Computed values

formula  symmetry  theory  free-carrier plasma frequency [eV]  rms band velocity at the Fermi level [×10⁵ m/s]  ρλ [×10⁻¹⁶ Ω m²]  min. plasma freq. [eV]  ħω_p (max) [eV]  resistivity–mean free path product along the best axis [×10⁻¹⁶ Ω m²]
Ag₃La₂Mg  P-3m1  r²SCAN  2.73  3.09  21.7  2.41  3.27  16.7